Simulation summary

Task: estimate the HSE result for Ti₄InSiC₂ (P6̄m2, #187) (remark: without LO-TO splitting).
Answer: highest phonon wavenumber at q = 0 (without LO–TO splitting) 651 cm^-1

Q: What does SevenNet-l3i5 (machine-learned potential) give for YIn₃AlN₅ (Imm2, #44) (remark: without LO-TO splitting)?
A: The highest phonon wavenumber at q = 0 (without LO–TO splitting) is 616 cm^-1.

Q: What does GFN1-xTB (tight binding) give for Ga₂AlAs₃ (I4̄m2, #119) (+2.4% biaxial strain parallel to (001)) (remark: without LO-TO splitting)?
A: The highest phonon wavenumber at q = 0 (without LO–TO splitting) is 317 cm^-1.

Task: estimate the GGA-PBEsol result for MgCdRh8Zn4Sn2 (I4/mmm) (remark: without LO-TO splitting).
Answer: highest phonon wavenumber at q = 0 (without LO–TO splitting) 311 cm^-1